Formula	Method	Remark	Energy change on adsorbing an isolated atom on the surface (negative if bound) [eV]
N monomer on W(110)	RPBE	not checked against measurements	-6.637
single Mo adatom on a pseudomorphic Pd bilayer on Mo(110)	RPBE	the same calculation in r2SCAN+rVV10 missed its lab check on metal adatoms; the adatom is metastable, as it's lower once it enters or rearranges the surface; the adatom is partly embedded, or the surface buckles under it; the added element's arrangement is assumed	-3.648